We ran optB88-vdW on the (110) surface of GaTaO4 [I41/amd] (6.8 Å film) and found that its electron affinity is 4.64 eV.
We ran PBE on the (010) surface plane of monoclinic Bi2 Sb2 Se3 Te3 [Cm, monoclinic] (t_film = 6.3 Å) and found that its electron affinity is 4.15 eV.
When the (110) surface plane of chalcopyrite AgInS₂ (t_film = 8.2 Å) is calculated with PBE, the electron affinity is 4.54 eV.
When the (010) surface plane of orthorhombic Ge1 O4 Ti1 [Cmmm, orthorhombic] (t_film = 13.0 Å) is calculated with LAK, the electron affinity is 6.27 eV.
We ran LDA on a sheet of AsN [Cmc21] (1 layer) and found that its electron affinity is 3.37 eV.
When the (010) surface of GeSnO4 [Cmmm] (13.3 Å film) is calculated with PBE, the electron affinity is 6.60 eV.
We ran PBEsol on the (100) surface plane of stishovite (SiO₂) (t_film = 10.6 Å) and found that its electron affinity is 4.04 eV. As measured, SiO2 (amorphous) has an electron affinity of 0.9 eV (300 K, approximate).
We ran LDA on the (112̄0) surface plane of LiNbO3-type ZnSnO₃ [R3c, rhombohedral] (t_film = 8.0 Å) and found that its electron affinity is 6.21 eV.
When the (010) surface of Ca2PbO4 [Pbam] (5.0 Å film) is calculated with PBE+D3, the electron affinity is 3.06 eV.
When the (010) surface of Ga3PAs2 [Imm2] (5.9 Å film) is calculated with r2SCAN, the electron affinity is 4.81 eV.
We ran PBEsol on the (11-20) surface of Ga2AlPAs2 [P3m1] (5.9 Å film) and found that its electron affinity is 5.01 eV.
When an ultrathin sheet of ordered GeTe₀.₂₅S₀.₇₅ is calculated with SCAN, the electron affinity is 3.31 eV.
When the (001) surface plane of rock salt HoN (t_film = 4.8 Å) is calculated with PBEsol, the electron affinity is 2.39 eV.
We ran HSE06 on a sheet of Sn2GeSSe5 (remark: doubtful) and found that its electron affinity is 5.19 eV.
When the (110) surface plane of CsCl-type CsBr (t_film = 9.0 Å) is calculated with PBEsol, the electron affinity is 1.33 eV.
When the (001) surface plane of tetragonal ordered K₀.₈Na₀.₂Cl [I4/m, tetragonal] (t_film = 12.3 Å) is calculated with PBE+D3, the electron affinity is 1.23 eV.
When the (100) surface plane of GdFeO3-type YTiO₃ (t_film = 5.7 Å) is calculated with PBE, the electron affinity is 3.05 eV.
We ran r2SCAN on an ultrathin sheet of ordered Sb₂Te₀.₂₅S₂.₇₅ (remark: doubtful) and found that its electron affinity is 4.05 eV.
When the (100) surface plane of tetragonal In3 Sc1 Te4 [I4̄2m, tetragonal] (t_film = 4.1 Å) is calculated with PBEsol, the electron affinity is 4.30 eV.
When the (010) surface plane of fergusonite YNbO₄ [C2/c, monoclinic] (t_film = 5.5 Å) is calculated with PBEsol, the electron affinity is 3.06 eV.
When the (100) surface plane of orthorhombic Al1 Ga1 In1 Sb3 [Imm2, orthorhombic] (t_film = 4.4 Å) is calculated with PBEsol, the electron affinity is 3.95 eV.
When the (110) surface plane of chalcopyrite CaGeN₂ (t_film = 7.7 Å) is calculated with PBEsol, the electron affinity is 2.58 eV.
When the (112̄0) surface plane of trigonal C1 Ge1 Si1 Sn1 [P3m1, trigonal] (t_film = 3.7 Å) is calculated with PBE+D3(BJ), the electron affinity is 4.01 eV.
We ran optB86b-vdW on a sheet of YBi2SbS6 [Cm] (1 layer) (remark: doubtful) and found that its electron affinity is 4.93 eV.
We ran HSE06 on the (11-20) surface of In2AsSb [P3m1] (6.8 Å film) and found that its electron affinity is 4.05 eV.
We ran rev-vdW-DF2 on an ultrathin sheet of rhombohedral Ge1 Sb2 Se2 Te2 [R3m, rhombohedral] (layer number N = 1) (remark: doubtful) and found that its electron affinity is 4.94 eV.
When an ultrathin sheet of monoclinic Mo1 S2 Se2 W1 [Pm, monoclinic] (layer number N = 1) is calculated with rev-vdW-DF2 (remark: doubtful), the electron affinity is 4.47 eV.
When the (112̄0) surface plane of rhombohedral Cu1 I1 In1 P1 [R3m, rhombohedral] (t_film = 10.3 Å) is calculated with PBEsol, the electron affinity is 3.82 eV.
When an ultrathin sheet of monoclinic Bi1 Sb1 Se1 Te2 [P2/m, monoclinic] (layer number N = 1) is calculated with r2SCAN, the electron affinity is 4.35 eV.
When an ultrathin sheet of orthorhombic O1 Pb1 [Pmn2₁, orthorhombic] (thickness of 4 layers) is calculated with r2SCAN+D3(BJ), the electron affinity is 2.59 eV.
When the (112̄0) surface plane of rhombohedral In2 S3 [R3̄, rhombohedral] (t_film = 6.5 Å) is calculated with r2SCAN, the electron affinity is 4.39 eV.
When the (110) surface plane of orthorhombic Cu1 N3 Si2 [Cmc2₁, orthorhombic] (t_film = 14.2 Å) is calculated with HSE06, the electron affinity is 2.00 eV.